{"compound": "Sc₆Zn₅Si", "space_group": "Cmmm", "method": "DFT-LDA", "density of states within about 0.4 eV of the Fermi energy [states/eV per atom]": 0.748}
{"compound": "MoSi2-type Au₂Al", "space_group": "I4/mmm", "system": "Al-site In, 1 in 9", "method": "r2SCAN+SOC", "density of states within about 0.4 eV of the Fermi energy [states/eV per atom]": 0.234}
{"compound": "Cr₄AuGaC₂", "space_group": "P6̄m2", "system": "neutral vacant Cr site (site 2 of 2), 32-atom cell", "method": "GAM", "remark": "doubtful: the cells may be in different spin or electronic states, so their differences needn't come from the stated change", "density of states within about 0.4 eV of the Fermi energy [states/eV per atom]": 0.812}
{"compound": "LaRh₂ZnSi", "space_group": "P4/nmm", "method": "r²SCAN", "density of states within about 0.4 eV of the Fermi energy [states/eV per atom]": 0.416}
{"compound": "Y₃Al₄Ge₂", "space_group": "P31m", "system": "neutral Al-on-Ge antisite, 27-atom cell", "method": "r²SCAN", "remark": "doubtful: the average over energy may be far from the value at the Fermi level itself, and can even change the other way", "density of states within about 0.4 eV of the Fermi energy [states/eV per atom]": 0.400}
{"compound": "La₂Co₂Si", "space_group": "R3̄m", "system": "neutral vacant Si site, 35-atom cell", "method": "HSE", "density of states within about 0.4 eV of the Fermi energy [states/eV per atom]": 0.745}
{"compound": "Ba₃ScPb₂O₉", "space_group": "P3̄m1", "method": "HISS", "density of states within about 0.4 eV of the Fermi energy [states/eV per atom]": 0.302}
{"compound": "Ti2Nb2Ge7Si", "space_group": "C2", "system": "neutral Ge-on-Nb antisite (next to 9 Ge and 1 Si), 24-atom cell", "method": "DFT-LDA", "density of states within about 0.4 eV of the Fermi energy [states/eV per atom]": 0.391}
{"compound": "CoCuAgAl₂", "space_group": "Cmcm", "method": "r²SCAN", "density of states within about 0.4 eV of the Fermi energy [states/eV per atom]": 0.439, "spin polarisation near the Fermi level [%]": -25.41, "largest on-site spin moment [μB]": 2.026, "mixing energy relative to CoCu₂Al₂ and CoAg₂Al₂ in the I4/mmm structure [meV atom⁻¹]": 37.48}
{"compound": "Mn₃Ge", "space_group": "P6₃/mmc", "method": "DFT-LDA", "density of states within about 0.4 eV of the Fermi energy [states/eV per atom]": 1.297, "spin polarisation near the Fermi level [%]": 39.93, "largest on-site spin moment [μB]": 1.213, "observed": "ordered moment = 2 μB (hexagonal, for Mn, neutron diffraction)"}
{"compound": "La₄Rh", "space_group": "I4₁/amd", "method": "GGA-PBEsol", "density of states within about 0.4 eV of the Fermi energy [states/eV per atom]": 1.264}
{"compound": "Fe₅Al", "space_group": "C2/m", "method": "HSE", "density of states within about 0.4 eV of the Fermi energy [states/eV per atom]": 0.322, "spin polarisation near the Fermi level [%]": -26.30, "largest on-site spin moment [μB]": 3.004}
{"compound": "Cu₂HgSnS₂Te₂", "space_group": "C2", "system": "Cu-site Zn, 1 in 8", "method": "GGA-PBEsol", "density of states within about 0.4 eV of the Fermi energy [states/eV per atom]": 0.223}
{"compound": "Ti₃InN₂", "space_group": "P6₃/mmc", "method": "vdW-DF2", "density of states within about 0.4 eV of the Fermi energy [states/eV per atom]": 0.556}
{"compound": "GaAlAsSb", "space_group": "Pmm2", "system": "neutral vacant Ga site (site 1 of 3), 24-atom cell", "method": "r²SCAN", "density of states within about 0.4 eV of the Fermi energy [states/eV per atom]": 0.359}
{"compound": "AgGa2Se4", "space_group": "P-42m", "method": "vdW-DF3-opt2", "density of states within about 0.4 eV of the Fermi energy [states/eV per atom]": 0.428}